We ran r2SCAN+rVV10 on monoclinic Y2STeSe (Cm) (remark: doubtful: it includes the strain energy of another functional's geometry) and found that its enthalpy of mixing ΔH_mix from the R3m end members Y2SSe2 and Y2STe2 is 15.83 meV per atom.